First-principles data

HSE06 run on BiSbSeTe2, atomically thin sheet (remark: doubtful) finished: ionization potential = 5.35 eV
PBE run on ordered Mg0.5Cd0.5Cl2, atomically thin sheet finished: ionization potential = 7.96 eV
PBEsol run on antimony tritelluride, atomically thin sheet, biaxial in-plane strain ε = +6% finished: ionization potential = 5.31 eV
HSE06@PBE run on GeS2Sb2Te2, atomically thin sheet, biaxial in-plane strain ε = -1.6% (remark: doubtful) finished: ionization potential = 6.48 eV
r2SCAN run on Sn6MgZnO8, sheet, +4% biaxial strain in its plane (remark: doubtful) finished: ionization potential = 4.93 eV
MS2 run on ordered InSe0.5S0.5, atomically thin sheet, biaxial in-plane strain ε = -1.2% (remark: doubtful) finished: ionization potential = 6.56 eV
PBE0@PBE run on arsenic(III) selenide, atomically thin sheet finished: ionization potential = 5.89 eV
r2SCAN run on Sb2SeTe2, atomically thin sheet finished: ionization potential = 5.13 eV
HSE06@PBE run on ordered Ge0.5Sn0.5O, atomically thin sheet finished: ionization potential = 5.88 eV
HSE06 run on tungsten disulphide, atomically thin sheet, biaxial in-plane strain ε = -1.5% finished: ionization potential = 6.01 eV
PBE run on ordered CrICl0.5Br1.5, atomically thin sheet, biaxial in-plane strain ε = -0.5% (remark: doubtful) finished: ionization potential = 6.20 eV
PBEsol run on BiSbTe3, sheet, +0.75% uniaxial strain in its plane, at right angles to a shortest lattice vector finished: ionization potential = 5.18 eV
HSE06@PBE run on ordered In0.5Ga0.5Se0.75Te0.25, atomically thin sheet, biaxial in-plane strain ε = +0.75% (remark: doubtful) finished: ionization potential = 5.72 eV
r2SCAN run on MnSb2Se2Te2, sheet finished: ionization potential = 5.21 eV
PBE0@PBE run on antimony(III) sulfide, atomically thin sheet finished: ionization potential = 6.02 eV
WC run on BiAsSeTe2, sheet finished: ionization potential = 5.14 eV
PBE run on AgBiP2Se6, atomically thin sheet (remark: doubtful) finished: ionization potential = 5.72 eV
PBEsol run on germanium monoselenide, atomically thin sheet, in-plane uniaxial ε = +2%, ⊥ shortest lattice translation, other dimensions kept constant finished: ionization potential = 4.39 eV
LDA run on S8Sn3Zr, atomically thin sheet finished: ionization potential = 6.79 eV
LDA run on Cl6CoIr, atomically thin sheet, biaxial in-plane strain ε = +2.25% finished: ionization potential = 6.41 eV
HSE06 run on Bi2OSe2, sheet finished: ionization potential = 5.78 eV
PBEsol run on molybdenum diselenide, atomically thin sheet, fixed MoS2 cell finished: ionization potential = 5.20 eV
PBEsol run on Bi3Ge2SbTe8, atomically thin sheet, biaxial in-plane strain ε = +1.5% finished: ionization potential = 5.18 eV
LDA run on ordered In0.5Ga0.5Se0.5Te0.5, atomically thin sheet (remark: doubtful) finished: ionization potential = 5.08 eV